Calculated properties

rhombohedral Ir₄Rh (No. 166), (10-11) surface plane, 9.3 Å thick film by DFT-HSE06 (remark: doubtful: it includes the strain energy of another functional's geometry) -> surface energy σ 3.18 J m-2
Sc6O5 (C2/m), (010) surface, 4.7 Å film by MACE-MPA-0 (machine-learned potential) -> surface energy σ 1.33 J m-2
Sc5CoNi4 (P4/mmm), (110) surface, 8.8 Å film by DFT-PBEsol -> surface energy σ 1.50 J m-2
tetragonal Ir₃RhIn₄ (No. 139), (100) surface plane, 11.4 Å thick film by DFT-r2SCAN -> surface energy σ 1.13 J m-2
monoclinic La₂Ru₂Ga₂C (No. 12), (100) surface plane, 12.9 Å thick film by N12 (remark: doubtful: it includes the strain energy of another functional's geometry) -> surface energy σ 1.71 J m-2
tetragonal KLi₂F₃ (No. 139), (100) surface plane, 9.4 Å thick film by DFT-HSE06 -> surface energy σ 0.41 J m-2
trigonal MgSc₂SnO₆ (No. 164), (10-10) surface plane, 11.6 Å thick film by r2SCAN+D3(BJ)-ATM -> surface energy σ 0.94 J m-2
cubic ordered Mg₀.₅Zn₀.₅La (No. 225), (110) surface plane, 8.0 Å thick film by DFT-HSE06 (remark: doubtful: it includes the strain energy of another functional's geometry) -> surface energy σ 0.77 J m-2
rhombohedral SrMgPd₂ (No. 166), (11-20) surface plane, 9.0 Å thick film by BLYP (remark: doubtful: it includes the strain energy of another functional's geometry) -> surface energy σ 0.60 J m-2
cubic Cs₂NaCrF₆ (No. 225), (110) surface plane, 9.2 Å thick film by r2SCAN+rVV10 -> surface energy σ 0.55 J m-2
rhombohedral Pd₃Sn₄ (No. 166), (10-11) surface plane, 7.3 Å thick film by SevenNet-0 (machine-learned potential) -> surface energy σ 0.44 J m-2
monoclinic HgZn₂S₃ (No. 4), (110) surface plane, 7.6 Å thick film by DFT (LDA) (remark: doubtful: it includes the strain energy of another functional's geometry) -> surface energy σ 0.45 J m-2